| Formula | Symmetry | System | Functional | Remark | Result |
|---|---|---|---|---|---|
| a-SiO₂ surface at a coverage of 4.1 OH/nm² | - | loss peak (mostly the O-H stretch of hydrogen-bonded OH bonded to Hf) in the infrared difference spectrum (after less before, reacting groups only, field normal to the surface, 20 cm-1 line width) of the step O-H* + O-Hf(OH)3* → (O)2Hf(OH)2* + H2O (earlier: HfCl4 binds at O-H and loses Cl as HCl, then H2O replaces the grafted group's Cl with OH, releasing HCl (three times)), cell covering 1.5 square nanometres | r2SCAN+rVV10 | not checked against measurements; one small patch, and a learned potential made the glass; the product may have lower forms | equivalent single-line IR intensity of the bleach (peak-height basis, per cell) 64 km/mol |
| beta-Ga2O3 | C2/m | N on O's site next to S on O's site, charge 0, spin 1/2, on the O site with 3 Ga at a mean 1.91 Å and the O site with 3 Ga at a mean 1.87 Å, about C1 symmetry, nucleus: Ga with 3 O at 1.84 to 1.87 Å and 1 N at 1.89 Å, 1.89 Å from the atom with the most spin | r2SCAN on HSE06 geometries | this charge is never the stable one; the isotropic part lacks core polarization; in a test radical the isotropic part was over 25% off the all-electron value | gallium-69 contact hyperfine constant -125 MHz; b(⁶⁹Ga) (axial hf term, A∥ = a + 2b) 3.16 MHz |
| In-Ga-Zn oxide (amorphous, 1:2:1 metal atomic ratio) | - | O atom (bonded to 1 In, 2 Ga and 1 Zn; 2.75 Å from the defect) at interstitial H (charge -1; as H on metal; nearest metals In at 1.7 Å, Ga at 2.5 Å, Ga at 3.1 Å, Ga at 3.1 Å and In at 3.2 Å) | HSE06 on r2SCAN geometries | such values missed their lab check; a learned potential made the glass; usually not the lowest form at this charge | ¹⁷O quadrupole coupling constant (C_Q) 4.85 MHz |
| SiH₂I₂* dissociation to SiHI₂* + H* on the (111) face of Si-terminated CoSi₂ carrying 3.6 CO per nm² | - | 1.12 nm² of surface per periodic cell | harmonic transition-state theory on optB88-vdW//rev-vdW-DF2 | the same calculation in rev-vdW-DF2 missed its lab check on clean surfaces' barriers | log10(k_1/s⁻¹), forward step, T = 200 °C 5.4; log10(k_1/s⁻¹), forward step, T = 300 °C 6.6; log10(k_1/s⁻¹), forward step, T = 400 °C 7.5; log10 of the backward rate constant in site⁻¹ s⁻¹ at 300 °C and unit coverages 2.8; log10 of the reactive uptake coefficient at 300 °C, excluding site blocking by the layer -4.1 |
| Mo | Im-3m | atomic Si adsorbate on the (110)-oriented surface, unreconstructed vicinal (5 4 -1), [1-11] step edges, 11.5 Å wide terraces, linear coverage of one Si per 8.1 Å of step, step site with Mo neighbours 2 foot, 1 terrace, 1 edge | r2SCAN+rVV10 on rescaled PBEsol geometries | not checked against measurements | ΔE vs. lowest-energy terrace site -0.79 eV |
| single Y adatom on clean GaN(10-10) | - | - | r2SCAN+rVV10 | this method missed its lab check on metal adatoms; one such structure, met by chance | adsorption energy from the free atom, once it has entered or rearranged the surface -6.552 eV |
| aminated monoclinic HfO2(001), with 3.8 bridging NH2 and 3.8 bridging OH per nm² | - | band of the twist of NH2 bonded to two Hf (one mode per cell) at the reacting site after the step N-H* + MoO2Cl2 → N-MoO2Cl* + HCl, 1.1 nm² cell | r2SCAN+rVV10 | such values missed their lab check in r2SCAN+rVV10; the product may have lower forms | vibrational frequency in the harmonic approximation 695 cm-1 |
| wurtzite ZnO | P6₃mc | O vacancy neighboring a Cu dopant on a Zn site, charge 0, spin 1/2, about Cs symmetry, nucleus: Zn with 4 O at 1.96 to 2.00 Å, 3.19 Å from the atom with the most spin | DD-PBE0 on HSE06 geometries | this charge is never the stable one; the isotropic part lacks core polarization | a_iso(⁶⁷Zn) -1.45 MHz; ⁶⁷Zn dipolar hyperfine coupling T (A∥ = a_iso + 2T) -0.41 MHz |
| initially bare cubic TaN(100), then modified (added O: 5.2 per nm²) | - | recoil ejection of O from the surface, O recoil perpendicular to and away from the surface, outermost site, 2 O–Ta surface bonds, cell area 0.77 nm², 0 K | r2SCAN | not checked against measurements; r2SCAN probably overstates the slab's magnetism | energy to remove a neutral O atom to infinity without relaxation 8.06 eV |
| In-Ga-Zn oxide (amorphous, 4:2:3 metal atomic ratio) | - | Zn atom (bonded to 4 O; 2.33 Å from the defect) at an O vacancy with one H 3.4 Å away (charge -1; as H on metal; the missing O was bonded to 1 In, 1 Ga and 2 Zn; the metals nearest to the vacant site are In at 1.4 Å, In at 2.1 Å, In at 2.1 Å, Zn at 3.0 Å and Ga at 3.4 Å) | HSE06 on r2SCAN geometries | such values missed their lab check; a learned potential made the glass; metals trap two of the electrons, and in HSE06 such forms are almost never as stable as charge +1 | ⁶⁷Zn NQCC (C_Q) 32.1 MHz |
| elementary reaction HfI₄(ads) + SiCl₃(ads) → HfI₃(ads) + SiCl₃I(ads) on the Si-terminated (210) surface of HfSi in the b < c < a setting | - | - | harmonic transition-state theory on rev-vdW-DF2 | this method missed its lab check on barriers; an adsorbate has partly split; close to its periodic image, so may depend on the cell's size; the barrier may be too low, as DFT didn't follow the whole path; a much lower path may exist | log10 of the backward rate constant in site⁻¹ s⁻¹ at 300 °C and unit coverages 6.1 |
| La atom inserted into amorphous W₄N | - | inserted into the largest voids, then relaxed, average over sites | PBEsol on r2SCAN geometries | the same calculation in r2SCAN missed its lab check; a learned potential made the glass; other atoms move most in some hops; single hops understate the barrier to diffusion | min E_m (single hop) 3.08 eV; E_sol at the saddle point of the easiest hop, referenced to bulk La 5.56 eV |
| hexagonal La₂O₃ | - | Ge dopant on a La site neighboring a F dopant on an O site, +2 charge state, on the 6-fold coordinated O site (O–La = 2.73 Å) | r2SCAN | - | avg. Bader charge (2 La sites, 4.2 Å from defect center) 2.11 e; avg. Bader charge (2 O sites, 4.3 Å from defect center) -1.37 e; avg. Bader charge (2 La sites, 5.0 Å from defect center) 2.12 e |
| bare m-ZrO₂(001) surface | - | ordered monolayer of the phosphonic acid C18H39O3P (R-PO(OH)2 → RPO3H* + H*, R = octadecyl, H* on a surface anion), surface density 2.48 molecules per nm², 2 in each cell | r2SCAN+rVV10 on rev-vdW-DF2 geometries | this kind of calculation missed its lab check; such changes were mostly too negative; the surface may rebuild to a lower form; protons moved, so the layer isn't quite the equation's product; includes a rearrangement of the surface | work function shift relative to the uncoated surface, from the vacuum potential step in the absence of band bending -1.50 eV |
| RuTi | Pm-3m | F in an interstitial position, F incorporated from HF with loss of H₂, at its preferred site coordinated to 2 Ru and 4 Ti | r2SCAN+rVV10 on rescaled r2SCAN geometries | not checked against measurements | solution energy without ZPE correction 3.42 eV; solution energy including r2SCAN zero-point energy 3.36 eV |
| H_i in a-In-Ga-O (In:Ga = 3:1) | - | -1 charge state, H–Ga bond length 1.60 Å, shortest H···O distance 2.34 Å | r2SCAN | a learned potential made the glass; this method's wavenumbers just missed their lab check | harmonic ν_max of H 1786 cm-1 |
| Pt | Fm-3m | He in an interstitial position, energetically preferred site, He with 2 neighboring Pt | r2SCAN | run without spin, though r2SCAN would give the crystal moments | smallest ħω of the three localized He modes in a rigid host lattice 44 meV; second-lowest of the three local vibrational mode energies of He (host atoms fixed) 65 meV; highest vibrational mode energy ħω of He (host atoms fixed) 112 meV |
| In_4/(2×1)-O/W(110) (θ_O = 0.5 ML, O at 3-fold hollow sites) | - | most stable configuration found, no reaction with the surface | r2SCAN+rVV10 | this method missed its lab check | cluster binding energy per atom vs. separated adatoms on the surface (positive = bound) 0.06 eV; binding energy of one atom to the rest of the adsorbed cluster, relative to an isolated adatom (positive if bound) -0.03 eV; average energy per atom needed to remove all atoms of the cluster from the surface to vacuum as free atoms 2.81 eV; E_frag (2 + 2 atoms, fragments adsorbed) -0.04 eV |
| reaction RuCp2* → Ru(Cp)* + (Cp)* on Ru(10-15) precovered with 8.9 NH per nm² | - | 1.69 nm² of surface per periodic cell | harmonic transition-state theory on rev-vdW-DF2 | this method missed its lab check on clean surfaces' barriers; may be too fast, as any rise to the separated fragments isn't counted | log10(k_1/s⁻¹), forward step, T = 200 °C -2.3; log10(k_1/s⁻¹), forward step, T = 300 °C 0.1; log10(k_1/s⁻¹), forward step, T = 400 °C 1.8; log10 of the reactive uptake coefficient at 300 °C, excluding site blocking by the layer -9.7 |
| a Si dangling bond (backed by two C and one O) near the interface of SiO2 on 3C-SiC(001) | - | 0.8 Å into the 3C-SiC from interface 1, total charge 0, reaction: Si• + H2O → Si-OH + H | r2SCAN | one path at one site in one model; the bonds that change differ from those named; a higher saddle may be missing; more than one step, with one saddle converged; not checked against measurements | TS energy referenced to the separated reactants, neutral dangling bond and gas-phase H₂O 2.03 eV |
| orthorhombic Sb₂Se₃ | Pnma | Hf dopant on a Sb site, Wyckoff 4c, CN = 5 (Se), d_avg = 2.84 Å | r2SCAN+rVV10 with HSE06 band edges | this method missed its lab check | most positive stable charge state 1 e; lowest thermodynamically stable charge state -1 e |
| solid Fe(C5H6ClO2)3 (C5H6ClO2 has SMILES CC(=O)C(Cl)=C(C)[O-]) | - | C2/c molecular crystal with 2 formula units in the primitive unit cell | PBE0-D4//rev-vdW-DF2 | the same calculation in rev-vdW-DF2 missed its lab check on differences between like compounds | static-lattice sublimation energy 137.1 kJ mol⁻¹; enthalpy of sublimation at 298 K, estimated as the static sublimation energy minus 2RT 132.2 kJ mol⁻¹; D4 London dispersion contribution to the sublimation energy (no vibrations) 150.4 kJ mol⁻¹ |
| beta-Si₃N₄ | - | K dopant on a Si site, charge state -3, off-site K (interstitial–vacancy-like), free-carrier scattering neglected, defect concentration 1×10²⁰ cm⁻³, directionally averaged | r2SCAN + T-matrix and Boltzmann transport | this method missed its lab check on dopants that give free carriers; the defect's scattering is probably a little low; this method makes the pure crystal's conductivity far too high; rough, as a distortion around the defect is nearly unstable | lattice thermal conductivity at 300 K with defect scattering from force-constant changes only 79.7 W/m·K |
| α-Al₂O₃ | - | H in an interstitial position neighboring a Zr dopant on an Al site, charge -2, spin 1, about C3 symmetry, nucleus: Al with 6 O at 1.81 to 1.99 Å, 3.64 Å from the atom with the most spin, mean of 3 alike | HSE06 | the isotropic part lacks core polarization | isotropic ²⁷Al HFCC 10.4 MHz; ²⁷Al anisotropic hyperfine constant b (A∥ = a + 2b) 0.56 MHz |